{"compound": "cesium ruthenium oxide Cs₄RuO₄", "space_group": "C2/m", "system": "(010) slab, t_film = 13.2 Å", "method": "HSE06 hybrid DFT", "EA [eV]": 2.04}